Computed values

A surface Ga atom (bonded to 3 O, and to O of the adsorbate; 0.1 Å below the adsorbate-free surface's top heavy atom; Ga-O 1.76 to 1.87 Å, Ga-adsorbate O 1.94 Å) beside reacted HCOOH (split into CHO2 (on Ga) and H (on O)) on bare β-Ga2O3(010) (coverage 0.73 per nm²) was studied in r2SCAN ΔSCF on r2SCAN+rVV10 geometries (remark: its lab check passed, but had no case like this; the surface is metastable, as it has a lower form; other products may be lower), where its Ga 2p3/2 core-level shift with respect to the substrate line equals -0.07 eV, its initial-state term of ΔE_B(Ga 2p3/2) relative to the substrate line equals -0.18 eV and its Ga 2p3/2 final-state shift vs. the substrate line equals 0.11 eV.